DFT results

## BaPb2SnTe4 in P2/m
r²SCAN results
remark: doubtful
mh* (harmonic average over directions): 0.130 mₑ

## Lu2SSe2 in Immm
mTASK results
mh* (harmonic average over directions): 0.437 mₑ

## AgBrCl3Ga in P1
LDA results
remark: doubtful
mh* (harmonic average over directions): 1.835 mₑ

## Na2SrGeCl6 in R3
BLYP results
remark: doubtful
mh* (harmonic average over directions): 4.162 mₑ

## K2Pd3Te4 in Fmmm
r²SCAN results
mh* (harmonic average over directions): 0.624 mₑ

## Be3CdS2Te2 in Pm
GGA-PBEsol results
mh* (harmonic average over directions): 0.316 mₑ
modulus of rigidity (Hill average): 33.68 GPa
modulus of elasticity (Hill average): 86.17 GPa
VRH Poisson's ratio: 0.279
polycrystalline P-wave velocity: 4.869 km s⁻¹

## IrNaTe2 in P-3m1
GGA-PBEsol results
mh* (harmonic average over directions): 0.481 mₑ
modulus of rigidity (Hill average): 27.52 GPa
modulus of elasticity (Hill average): 69.80 GPa
C11: 125.3 GPa
C12: 41.30 GPa

## O6PbSrTe in P312
HLE17 results
remark: doubtful
mh* (harmonic average over directions): 5.241 mₑ

## Cs3RbCu2P2 in Pm
r2SCAN+SOC results
mh* (harmonic average over directions): 1.027 mₑ

## AgBeGeLiS4 in I-4
GGA-PBEsol results
remark: doubtful
mh* (harmonic average over directions): 0.855 mₑ

## LaY2LuO6 in P3m1
WC results
mh* (harmonic average over directions): 1.198 mₑ

## CoH6Y in R-3m
WC results
mh* (harmonic average over directions): 0.354 mₑ